{"compound": "Sr3AsBi", "space_group": "Pm-3m", "method": "PBEsol+D3(BJ)", "volume [Å³/atom]": 37}
{"compound": "Al3SbAs2", "space_group": "I-4m2", "method": "PBE+D3(BJ)", "remark": "without LO-TO splitting", "highest zone-center phonon [cm-1]": 370}
{"compound": "BaSrTi2O6 (BST50)", "space_group": "P4/mmm", "system": "(001) plane strained biaxially by +3%, remaining dimensions unchanged", "method": "DFT-PBE", "energy relative to the unstrained cell [meV/atom]": 24.60, "mean in-plane stress, positive in tension [GPa]": 9.882}
{"compound": "NbWTe4", "space_group": "P-6m2", "system": "+2.4% axial strain in the [1-100] direction", "method": "rev-vdW-DF2", "volume [Å³/atom]": 26}
{"compound": "Fe2CoPd", "space_group": "R3m", "method": "RPBE", "remark": "doubtful: it includes the strain energy of another functional's geometry", "formation energy [eV/atom]": 0.1}
{"compound": "MgFeF4", "space_group": "Cmmm", "system": "[001] axis strained by -2.25%, remaining dimensions unchanged", "method": "DFT-PBE", "largest spin moment on one atom [μB]": 3.695}
{"compound": "TaVSn2S6TeSe", "space_group": "P3m1", "method": "HSEsol", "theoretical band gap [eV]": 0.0}
{"compound": "Mg2VAlO5", "space_group": "Cc", "method": "PBE+U", "volume [Å³/atom]": 11}
{"compound": "LaZn2", "space_group": "Imma", "system": "at 4 GPa", "method": "DFT-PBEsol", "density of states within about 0.2 eV of the Fermi level [states/eV per atom]": 0.638}
{"compound": "Mn2AlO4", "space_group": "Imma", "system": "+1.5% biaxial strain in the (001) plane", "method": "DFT-PBE", "longest distance from Mn to its first shell of neighbours [Å]": 2.189, "strain normal to the (001) plane [%]": -1.318}
{"compound": "In2GaSb2As", "space_group": "Imm2", "method": "DFT (LDA)", "formation energy [eV/atom]": -0.1}
{"compound": "Mo2WS9", "space_group": "P-3m1", "method": "revPBE", "remark": "doubtful: it includes the strain energy of another functional's geometry", "formation energy [eV/atom]": 0.0}
{"compound": "CdCl2", "space_group": "R-3m", "system": "+2% uniaxial strain along [11-20], other dimensions held", "method": "PET-OMat-S+D3(BJ) (machine-learned potential)", "energy relative to the unstrained cell [meV/atom]": 1.617, "uniaxial stress, positive in tension [GPa]": 0.996}
{"compound": "GeScSbTe4", "space_group": "R3m", "system": "-1.6% (0001) biaxial strain", "method": "rev-vdW-DF2", "volume [Å³/atom]": 29}
{"compound": "zincblende zinc oxide", "method": "DFT-PBE", "theoretical band gap [eV]": 0.6, "experiment": "band gap = 3.27 eV (zinc blende)"}
{"compound": "Ba2ZrTiO6", "space_group": "Pmm2", "method": "DFT-PBEsol", "volume [Å³/atom]": 14}
{"compound": "Al3BAs4", "space_group": "P-43m", "method": "r²SCAN+D4", "static dielectric constant": 11}
{"compound": "Ir (iridium)", "space_group": "Fd-3m", "method": "DFT-PBE", "density of states within about 0.2 eV of the Fermi level [states/eV per atom]": 1.794, "energy relative to the fcc structure [meV/atom]": 767.1}
{"compound": "ScYAl2As4", "space_group": "I4/mmm", "method": "SevenNet-0 (machine-learned potential)", "formation energy [eV/atom]": -0.8}
{"compound": "Nb2C (diniobium carbide)", "space_group": "P-3m1", "method": "LDA (VWN)", "density of states within about 0.2 eV of the Fermi level [states/eV per atom]": 0.490}
{"compound": "NbReSSe3", "space_group": "P3m1", "method": "PET-OMat-S (machine-learned potential)", "remark": "doubtful: it includes the strain energy of another functional's geometry", "formation energy [eV/atom]": -0.5}
{"compound": "Mn3Ni5", "space_group": "Im-3m", "method": "MEAM (force field)", "elastic constant C11 [GPa]": 121.3, "elastic constant C12 [GPa]": 184.4, "elastic constant C44 [GPa]": 102.4}
{"compound": "Ag2CrO2F", "space_group": "C2/m", "method": "PBE+U", "largest spin moment on one atom [μB]": 2.980}
{"compound": "pyrophanite (manganese titanate)", "space_group": "R-3", "method": "DFT-r2SCAN", "remark": "not the ground state; doubtful", "hole mass (harmonic mean over directions) [m_e]": 2.330}